At the PBEsol level, the (O_i–F_i) defect complex in germanium-I (expt. lattice, q = +1, sym. Cs) shows a mean O–Ge distance over 2 neighbors of the defect O atom in a 64-site cell with one k-point of 1.808 Å and a length of the shortest F–Ge bond at the defect center in a supercell of 64 lattice sites with single-k-point sampling of 1.910 Å.